KRhSe2 (R-3m) (+1% uniaxial strain along [0001]) was studied in r²SCAN, where its calculated min. direct gap equals 1.228 eV.
Within MACE-MPA-0 (machine-learned potential), PtTi2Hf (Ama2) is found to have a volume of 17.2 Å³ per atom.
Within HSE06, Al4Ga2N3P3 (Cm) (biaxial ε∥ = +1%, (100) plane) is found to have a calculated min. direct gap of 1.277 eV, an elastic strain energy of 2.471 meV atom⁻¹ and a mean biaxial stress (tension positive) of 2.577 GPa.
PdCoPt2 (P4/mmm) was studied in PBEsol+DMFT, where its maximum dynamically screened moment of a d shell in the paramagnetic state equals 1.735 μ_B and its max. d-shell μ_inst equals 1.954 μ_B.
Within r²SCAN, HgCu3Au4 (I4/mmm) is found to have a bulk modulus K of 140 GPa.
AuRb4I2Cl (Imma) was studied in r²SCAN, where its directionally averaged hole effective mass (harmonic mean) equals 3.717 m_0 and its energy relative to the P2/m ordering equals 4.531 meV atom⁻¹.
Within PBEsol, ordered Zn0.2Hg0.8Se0.4Te0.6 (C2/m) is found to have a formation energy from the elements of -0.11 eV per atom.
Within PBEsol, Co2MgCaSi2 (P-3m1) (under an applied pressure of 9 GPa) is found to have an electronic density of states near the Fermi level (within about 0.2 eV) of 0.678 states/eV per atom, a spin polarization around the Fermi energy of -1.43 % and a maximum site-projected spin moment of 0.076 μ_B.
Al6As3Sb2Bi (C2/m) was studied in SevenNet-0 (machine-learned potential), where its formation energy from the elements equals -0.09 eV per atom.
HfTi3CN3 (P4/mmm) was studied in r²SCAN, where its a equals 4.333 angstrom, its lattice parameter c equals 4.379 angstrom, its mass per unit volume equals 7.596 g/cm3 and its nearest-neighbor distance averaged over all atoms equals 2.167 angstrom.
Ti2HfC2 (P3m1) (under an applied pressure of 5 GPa) was studied in MN15-L, where its electronic density of states near the Fermi level (within about 0.2 eV) equals 0.308 states/eV per atom.
AgRaSF (P4/nmm) was studied in HSEsol, where its calculated min. direct gap equals 2.143 eV and its directionally averaged hole effective mass (harmonic mean) equals 0.765 m_0.
PtAlW2 (Pmmm) was studied in MACE-MPA-0 (machine-learned potential) (remark: without LO-TO splitting), where its maximum zone-center phonon frequency (no LO-TO splitting) equals 255 cm⁻¹.
Within HSEsol, ordered In0.5Al3.5NSb3 (Pmm2) is found to have a calculated E_gap of 0.00 eV.
titanite-type CaGe2O5 (C2/c) (at 8 GPa) was studied in r²SCAN, where its E_onset (α = 10 μm⁻¹) equals 5.409 eV, its reflectance (589 nm) equals 9.626 %, its refractive index n (λ = 589 nm) equals 1.900, its imaginary part of the refractive index at 589 nm equals 0.000, its refractive index n (λ = 193 nm) equals 2.233 and its imaginary part of the refractive index at 193 nm equals 0.317.
Within rev-vdW-DF2, NbOBrI2 (C2/m) (biaxial ε∥ = -0.5%, (010) plane) is found to have a volume of 28.9 Å³ per atom.